DFT results

According to DFT (r2SCAN), an ordered alloy with C substituting for 1 of 8 P atoms in indium phosphide (InP) in F-43m (In<sub>8</sub>P<sub>7</sub>C (F-43m), uncharged cell, pure shear stress on (111) along [11-2], other stresses zero) (remark: on a coarse k-mesh that may miss the band edges) has an E<sub>g</sub> at the highest stress reached in r2SCAN (highest filled to lowest empty state, 0 if the impurity supplies carriers) of 0.00 eV.
At the DFT (r2SCAN) level, titanium dioxide (TiO<sub>2</sub>) in I4<sub>1</sub>/amd (anatase, shearing (011) planes in the [100] direction, other stresses allowed to relax) (remark: on a coarse k-mesh that may miss the band edges) shows a bandgap at the r2SCAN peak stress of 2.55 eV.
At the HSE06 on r²SCAN+rVV10 geometries level, tungsten disulfide (WS<sub>2</sub>) in P6<sub>3</sub>/mmc (polytype 2H, tensile axis [10-10], other σ<sub>ij</sub> = 0) (remark: on a coarse k-mesh that may miss the band edges) shows a band gap at r2SCAN+rVV10's highest stress of 0.97 eV.
At the DFT (r2SCAN) level, cleavage on the (110) plane of AlSb in F-43m (cut between atomic planes 2.18 Å apart, with Al and Sb outermost on both sides) (remark: on a k-mesh that may miss the band edges) shows a calculated E<sub>g</sub> with the two halves rigidly pulled apart by 0.15 Å of 1.50 eV, a calculated E<sub>g</sub> with the two halves rigidly pulled apart by 0.3 Å of 1.46 eV, a calculated E<sub>g</sub> with the two halves rigidly pulled apart by 0.45 Å of 1.41 eV, a calculated E<sub>g</sub> with the two halves rigidly pulled apart by 0.6 Å of 1.36 eV, a calculated E<sub>g</sub> with the two halves rigidly pulled apart by 0.7 Å of 1.32 eV and a calculated E<sub>g</sub> with the two halves rigidly pulled apart by 0.8 Å of 1.27 eV.
According to HSE06 on r²SCAN geometries, aluminum arsenide (AlAs) in F-43m (uniaxial strain ⊥ (100), zero transverse strain) (remark: on a coarse k-mesh that may miss the band edges) has a bandgap at the r2SCAN peak stress of 0.00 eV.
According to HSE06 on r²SCAN geometries, zinc oxide (ZnO) in P6<sub>3</sub>mc (wurtzite, [2-1-10] tension at a fixed hydrostatic pressure of 8 GPa, other stress components relaxed, stress and strain relative to the hydrostatic state) (remark: on a coarse k-mesh that may miss the band edges) has a bandgap at the r2SCAN peak stress of 2.63 eV.